Simulation summary

HSE06 predicts that a N dopant on an O site adjacent to a N dopant on an O site in monoclinic zirconium oxide (charge -1, spin 1/2, on the O site with 4 Zr at a mean 2.21 Å and the O site with 4 Zr at a mean 2.21 Å, about Ci symmetry, nucleus: Zr with 5 O at 2.07 to 2.30 Å and 2 N at 2.12 to 2.26 Å, 2.12 Å from the atom with the most spin, mean of 2 alike) (remark: this charge is never the stable one; the isotropic part is numerically unsure by about 3 MHz; the isotropic part lacks core polarization) has a ⁹¹Zr Fermi contact term A$_{iso}$ of 11.3 MHz.
rev-vdW-DF2 predicts that the surface reaction CFO_ads → CF_ads + O_ads on single-crystal Rh(100) (remark: this method missed its lab check) has an activation barrier relative to the adsorbed reactant of 1.06 eV.
PBEsol on HSE06 geometries gives a Si dangling bond (backed by two Si and one Ge, a centre of the Pb family) (charge 0; spin moment 1 μB; 0.9 Å into the Si0.75Ge0.25 from the interface; nearest its centre are Si at 0.0 Å, Si at 2.3 Å and Si at 2.3 Å) in a stack of SiO2 on Si0.75Ge0.25(001) strained to Si (remark: atoms' shifts narrowly missed their lab check; one small model of the interface; the alloy is an ordered stand-in) a mean defect-induced chemical shift of the silicon 2p binding energy (initial state, 3 atoms at 3.7 Å from the defect centre) of -0.01 eV, a defect-induced Ge 2p BE shift in the initial-state approximation (one atom, 3.8 Å from the defect center) of 0.03 eV, a mean defect-induced chemical shift of the silicon 2p binding energy (initial state, 2 atoms at 3.9 Å from the defect centre) of -0.01 eV, a defect-induced O 1s BE shift in the initial-state approximation (one atom, 4.0 Å from the defect center) of -0.02 eV, a defect-induced Si 2p BE shift in the initial-state approximation (one atom, 4.1 Å from the defect center) of -0.01 eV and a mean defect-induced chemical shift of the oxygen 1s binding energy (initial state, 2 atoms at 4.2 Å from the defect centre) of -0.01 eV.
PBEsol on r2SCAN geometries predicts that Y_Ta substitutional defect in amorphous Ta$_{75}$Si$_{25}$ (averaged over sites) (remark: not checked against measurements; a learned potential made the glass) has an energy of substitution with Y and Ta chemical potentials taken from the bulk elements of 1.71 eV.
DD-RSH-CAM gives In on Ge's site in Ge4Se3S in P-1 (an ordered alloy, on the 2i site with 1 S + 2 Se neighbours at a mean 2.53 Å) (remark: a charge may not be stable; this method missed its lab check on levels) a 0–0 transition energy for electron capture starting from charge state 0 of 0.91 eV, a Franck–Condon shift for electron capture at charge 0 of 0.23 eV, an average phonon energy ⟨ħω⟩ for electron trapping at a defect of charge 0 of 22 meV, a lower bound to the Huang-Rhys S factor for electron capture at a centre in charge state 0 of 10.4, a classical NMP barrier (e⁻ capture, initial charge state 0) of 0.51 eV and an emission peak energy for radiative electron capture in charge state 0 of 0.68 eV.
DD-PBE0 on HSE06 geometries gives an Al dopant on an In site adjacent to a Mo dopant on an In site in cubic indium sesquioxide (charge +2, spin 1/2, on the In site with 6 O at a mean 2.18 Å and the In site with 6 O at a mean 2.19 Å, about C1 symmetry, nucleus: In with 6 O at 2.12 to 2.38 Å, 3.35 Å from the atom with the most spin) an indium-115 quadrupole coupling constant eQV_zz/h of -137 MHz and a N↑ − N↓ in the atom's Voronoi cell of 0.002 electrons.
r2SCAN+rVV10 with HSE06 band edges + a polaron self-interaction correction predicts that a K dopant on an Al site in B3 aluminium antimonide (remark: spin-orbit coupling matters here, and is left out; may be too deep; a charge may not be stable) has a charge-state transition level (−1/−2) referenced to the VBM of 1.06 eV and a charge-state transition level (−1/−2) under the CBM of 0.70 eV.
ωB97X-D3(BJ) predicts that the reactant complex of the gas-phase protolysis Al(CH3CH(CH3)O)(CH3)2 + CH3C(O)OH → Al(CH3C(O)O)(CH3)2 + CH3CH(CH3)OH (spin multiplicity 1) has a ΔS with respect to the free reactants at 298 K and 1 bar of -175.0 J/(mol K) and a net Hirshfeld charge on the first reactant moiety of -0.24 e.
PBEsol at r2SCAN's lattice gives a B dopant on a Mg site adjacent to a Ga dopant on a Mg site in B1 magnesium monoxide (charge 0, Cs symmetry, local vibrational mode: the 2nd highest of 3) (remark: its lab check passed, but had no case like this) a harmonic wavenumber of 1043 1/cm.
ωB97M-V//ωB97X-D3(BJ) predicts that gaseous Mg(dmap) (name: (1-dimethylamino-2-propoxo)magnesium) (remark: not checked against measurements) has an adiabatic electron affinity E$_{ea}$ of 0.77 eV.
B3LYP-D4/C-PCM with no outer waters predicts that [Pt(SO$_{4}$)(OH)(H$_{2}$O)$_{2}$]⁻(aq) (square planar, singlet, ligand bound by 1 sulfuryl O; ligand, in any protonation state: sulfate) has a maximum harmonic frequency ω$_{max}$ of 3774 1/cm.
r2SCAN+rVV10 predicts that a surface Pt atom (bonded to 9 Pt, and to Co of the adsorbate; level with the adsorbate-free surface's top heavy atom) beside the adsorbed product of the step CoCp(CO)2 → Co(C5H5)(CO)* + CO* on bare Pt(111) slab (adsorbate coverage of 0.94 per nm²) (remark: not fully relaxed in its magnetic state; the product may have lower forms) has a minimum Pt–Pt bond length of 2.73 angstrom, an upper end of the Pt–Pt bond-length range of 2.91 angstrom and a surface–adsorbate Pt–Co bond length of 2.49 angstrom.
r2SCAN+rVV10 gives one NH3 molecule in amorphous-phase GeS$_{2}$ (at rest in the lowest-energy site of one cell, centered 1.3 Å from the nearest atom of the pristine glass, shortest contact N–Ge 1.98 Å) (remark: a learned potential made the glass) a highest harmonic frequency of the guest (host atoms fixed) of 3420 1/cm, a 2nd highest harmonic normal-mode frequency of the gas species with the glass network fixed of 3280 1/cm, a 3rd highest harmonic frequency of the guest (host atoms fixed) of 2960 1/cm, a 4th highest harmonic frequency of the guest (host atoms fixed) of 1590 1/cm, a 5th highest harmonic frequency of the guest (host atoms fixed) of 1580 1/cm and a 6th highest harmonic frequency of the guest (host atoms fixed) of 1320 1/cm.
r2SCAN gives a C dopant on a B site adjacent to a Mg dopant on a B site in BN (boron nitride) in F$\bar{4}$3m (charge state -2) (remark: such values missed their lab check, which had only other elements) a B 1s XPS binding energy shift from the pristine host (initial-state approximation, one atom 2.0 Å away from the defect center) of -1.20 eV, a B 1s XPS binding energy shift from the pristine host (initial-state approximation, one atom 2.3 Å away from the defect center) of -0.94 eV, a B 1s XPS binding energy shift from the pristine host (initial-state approximation, one atom 2.6 Å away from the defect center) of -1.83 eV, a B 1s binding energy shift from the defect-free crystal in the initial-state approximation, for one atom 2.7 Å from the defect centre (lower value of 2 site types at this distance) of -1.52 eV, an initial-state ΔE$_{B}$(B 1s) w.r.t. perfect crystal (one atom at r = 2.7 Å from defect center, higher-valued of 2 site types at this r) of -0.94 eV and a B 1s XPS binding energy shift from the pristine host (initial-state approximation, one atom 3.0 Å away from the defect center) of -1.55 eV.
r2SCAN+rVV10 gives Zr-alloyed RP Sr$_{4}$Ti$_{3}$O$_{10}$ (2 Ti → Zr per 2 f.u.) (minimum-energy configuration among those examined, no residual stress, sp. gr. P21/c) (remark: not checked against measurements; the Ruddlesden-Popper cell can't hold tilts that may lower it) an average bond length d$_{av}$ of Sr of 2.694 angstrom, a smallest nearest-neighbor distance around Sr of 2.462 angstrom, an effective coordination number (ECoN) of Sr of 9.3, a maximum Sr displacement from the ideal position of 0.16 angstrom, an average bond length d$_{av}$ of Ti of 1.964 angstrom and a smallest nearest-neighbor distance around Ti of 1.932 angstrom.
r2SCAN gives S grain-boundary diffusion in the (20$\bar{2}$1)[1$\bar{2}$10] symmetric tilt GB of HCP Ru (remark: this method missed its lab check) a ΔE for moving the solute from its most stable bulk Ru site to the segregation site (negative = downhill) of -1.59 eV.
HISS predicts that two H at a single O vacancy site in amorphous Ga Zn oxide with Ga and Zn in the atomic ratio 1:5 (E$_{F}$ = E$_{C}$, 7 sampled sites capable of trapping electrons) (remark: a learned potential made the glass; not checked against measurements) has a fraction of sites for which q = 0 is the stable charge state of 86 % and a fraction of sites for which q = +2 is the stable charge state of 14 %.
r2SCAN+rVV10 gives the band of the rock of CH3 bonded to Si (the higher in wavenumber of 2 such; 3 modes per cell) at the reacting site after the step Si-H* + SiMe3(NMe2) → Si-SiMe3* + HNMe2 on hydrogen-terminated silicon (111) with one hydrogen atom on every surface atom (supercell cross-section 1.2 nm²) (remark: the product may have lower forms) a harmonic frequency ω of the band's lowest-frequency mode of 847 1/cm and a harmonic wavenumber of the highest mode in the band of 851 1/cm.
RPBE-D3(0) on r2SCAN+rVV10 geometries gives one H atom on free-standing monolayer h-BN with a single N vacancy (the relaxed defect's two sides differ, and one is called the upper) (remark: barely checked against measurements) an adsorption energy at the most favorable site (isolated-atom reference, positive if exothermic) of 3.92 eV, a ΔE relative to ½ H$_{2}$, deepest site of -1.64 eV and a deepest-site energy referenced to an adatom on the defect-free sheet of -3.88 eV.
harmonic transition-state theory on r2SCAN+rVV10//rev-vdW-DF2 predicts that the dissociation of adsorbed MoBr$_{4}$ into adsorbed MoBr$_{3}$ and Br on NH-precovered Mo(110) (10.7 NH per nm²) (cell cross-section 1.12 nm^2) (remark: the same calculation in rev-vdW-DF2 missed its lab check on clean surfaces' barriers; may be too fast, as any rise to the separated fragments isn't counted) has a log10 of the reactive sticking probability at 300 °C, assuming no blocking by the layer of 0.0.
harmonic transition-state theory on rev-vdW-DF2 gives the reaction NiCp(NO)* → Ni(Cp)* + NO* on Ni-terminated δ-Ni2Si(100) (axes b < a < c) precovered with 3.8 Cl per nm² (1.05 nm² cell) (remark: this method missed its lab check on clean surfaces' barriers; the layer rearranges into a higher form than its reference, and a lower one may exist; may be too fast, as any rise to the separated fragments isn't counted) a log10 of the reactive sticking probability at 300 °C, assuming no blocking by the layer of 0.0.
binary-encounter-Bethe (BEB) theory on G0W0 levels//ωB97X-D3(BJ) gives gaseous SiH2(NSi2H6) (name: (disilylamido)dihydridosilicon) (remark: not checked against measurements) an electron energy E$_{max}$ at peak ionization cross section of 62 eV.
PBEsol on rescaled r2SCAN geometries gives a freestanding 1.07 nm thick membrane with (001) surface orientation, made of TiSi$_{2}$ (titanium disilicide) in Fddd (short axis a, long axis c, 5 layers of atoms, ordered Cl adsorption on the top surface only, areal density 5.1 at./nm², temperature 300 K, transport direction [1$\bar{1}$0]) (remark: not checked against measurements) a ballistic conductance normalised to width of 4.39 G₀/nm, an area-normalized ballistic conductance of 0.320 ×10¹⁵ S/m², a ballistic conductance per area normalized to the bulk value of 0.513 and a conductivity relative to bulk at the same constant relaxation time of 0.336.
LAK on r2SCAN geometries gives an In atom (bonded to 6 O; 3.35 Å from the defect) at interstitial H (charge -1; as a hydroxyl; nearest metals Zn at 2.4 Å, Zn at 2.5 Å, Zn at 2.6 Å, Zn at 2.8 Å and In at 3.3 Å) in amorphous oxide of In and Zn in the atomic ratio 1:1 (remark: such values missed their lab check, which had only other elements; a learned potential made the glass; it may ionize in a larger cell; metals trap two of the electrons, and in HSE06 such forms are almost never as stable as charge +1) a ¹¹⁵In quadrupolar coupling constant C_Q of -177 MHz.
ωB97M-V/C-PCM//B3LYP-D4 predicts that the oxidation of the Si–Ge bond in SiGe (modeled as a SiH(OH)$_{2}$-GeH$_{3}$ cluster) by H$_{2}$O$_{2}$ together with F⁻ in aqueous solution (stepwise oxidation mechanism, with 3 additional explicit waters, etchant as a preformed complex at 1 M) (remark: this method missed its lab check; the change with temperature is unreliable; ωB97M-V's barriers for Ge and SiGe are far above those from measured etch rates) has a log10 of the Eyring rate constant per bond (s⁻¹) at 80 °C and 1 M preassociated etchant of 4.8.
HSE06 predicts that a Hf dopant on an Al site adjacent to a N dopant on an O site in θ-aluminium oxide in C2/m (charge -1, spin 1/2, on the Al site with 6 O at a mean 1.93 Å and the O site with 4 Al at a mean 1.93 Å, about Cs symmetry, nucleus: O with 2 Al at 1.75 to 1.80 Å and 1 Hf at 2.04 Å, 2.04 Å from the atom with the most spin, mean of 2 alike) has an atomic p spin population ρ$_{p}$ (PAW sphere) of 0.029 electrons.
r2SCAN+rVV10 predicts that initially bare tetragonal SrTiO3(001), SrO-ended, after replacing 0.8 O per nm² by 2 Cl each (1.21 nm² cell) has a back bonds broken per computational cell of 0.
r2SCAN on HSE06 geometries predicts that a N dopant on an O site adjacent to a H interstitial in cubic yttrium(III) oxide in Ia$\bar{3}$ (charge +1, spin 1/2, about C1 symmetry, nucleus: O with 4 Y at 2.19 to 2.31 Å, 4.55 Å from the atom with the most spin) (remark: this charge is never the stable one; in a test radical the isotropic part was over 25% off the all-electron value) has an isotropic ¹⁷O HFCC of -5.88 MHz and an anisotropic ¹⁷O hyperfine coupling constant b (A∥ = a + 2b) of -5.85 MHz.
r2SCAN gives an O atom (bonded to 3 Ga; 2.64 Å from the defect) at an O vacancy holding two H (charge +2; as one H on metal and a hydroxyl; the missing O was bonded to 3 Ga; nearest metals Ga at 1.6 Å, Ga at 2.6 Å, Ga at 3.0 Å, Ga at 3.3 Å and Ga at 3.3 Å) in amorphous oxide of Ga and Zn in the atomic ratio 5:1 (remark: not checked against measurements; a learned potential made the glass; without the cell's charged background, about 0.2 eV higher per unit of positive charge; with the core hole its sign may differ) a ΔE$_{B}$(O 1s, initial state) with respect to the pristine-film O average of 0.18 eV and an initial-state O 1s core-level binding energy shift relative to the same atom in the defect-free structure of 0.39 eV.
a mean-field microkinetic model on RPBE//rev-vdW-DF2 (worse than guessing on published processes) predicts that thermal ALD of HfSi on Si-terminated HfSi(210) (axes b < c < a) from HfCpCl3, then SiH2I2 (doses: 10 Pa for 2 s then 100 Pa for 10 s, with 5 s purges) (remark: this model missed its lab check; the model has no sink for the precursor's carbon, so any that stays limits growth; some by-products' volatility is assumed; no growth of HfSi, with solid SiC favoured; that may be false, as this functional puts deposition too far uphill) has a net Hf GPC at 300 °C of 0.00 atoms/nm² and a net Si GPC at 300 °C of 0.00 atoms/nm².
HSE06 on r2SCAN geometries predicts that a Zn atom (with a share of the trapped electrons; neighbours O at 1.99, 2.02 and 2.03 Å; nearest metal Zn at 2.61 Å; 1.51 Å from the defect) at an O vacancy (charge 0; the missing O was bonded to 4 Zn; nearest metals Zn at 1.5 Å, Zn at 1.6 Å, Zn at 1.9 Å, Zn at 2.2 Å and Zn at 3.1 Å) in amorphous oxide of Ga and Zn in the atomic ratio 1:2 (remark: such values missed their lab check; a learned potential made the glass) has an electric quadrupole interaction constant C_Q(⁶⁷Zn) of 16.9 MHz and an asymmetry η$_{Q}$ of the quadrupole coupling tensor of 0.72.
HSE06 ΔSCF on r2SCAN geometries predicts that a Zn atom (neighbours O at 1.94, 1.95 and 1.95 Å; H at 1.65 Å; nearest metal Zn at 2.85 Å; 1.65 Å from the defect) at an O vacancy holding two H (charge 0; as two H on metals; the missing O was bonded to 2 In and 2 Zn; nearest metals Zn at 2.1 Å, Zn at 2.1 Å, In at 2.2 Å, In at 2.8 Å and Zn at 3.2 Å) in amorphous oxide of In and Zn in the atomic ratio 1:5 (remark: not checked against measurements; a learned potential made the glass) has a Zn 2p core-level binding energy shift relative to the Zn average in the defect-free film of -0.11 eV.